compound & symmetry & case & functional & result \\
\hline
NbAu$_{4}$ & No. 87 & - & DFT-PBEsol & electronic DOS in a window of about ±0.2 eV centered on the Fermi energy 0.927 states/eV per atom; G$_{Hill}$ 31.93 GPa; Young's modulus (Voigt–Reuss–Hill average) 90.71 GPa; elastic stiffness coefficient c$_{11}$ 223.4 GPa; elastic stiffness coefficient c$_{12}$ 175.9 GPa; elastic stiffness coefficient c$_{13}$ 174.1 GPa \\
BaIrRhO$_{6}$ & No. 149 & +1% uniaxial strain along [0001] & DFT-PBEsol & electronic DOS in a window of about ±0.2 eV centered on the Fermi energy 0.670 states/eV per atom; E$_{strained}$ − E$_{unstrained}$ 0.341 meV per atom; uniaxial stress (tension positive) 0.751 GPa \\
Zr$_{2}$AuAg & No. 65 & - & HSE03 & electronic DOS in a window of about ±0.2 eV centered on the Fermi energy 0.909 states/eV per atom; mean carrier speed at the Fermi energy 5.454 10⁵ m/s \\
PbSi$_{3}$CGe$_{3}$ & No. 25 & +3.6% biaxial strain in the (100) plane, other dimensions held & DFT (r2SCAN) & electronic DOS in a window of about ±0.2 eV centered on the Fermi energy 0.023 states/eV per atom; E$_{strained}$ − E$_{unstrained}$ 31.64 meV per atom; mean in-plane stress σ$_{∥}$ (positive = tensile) 6.323 GPa \\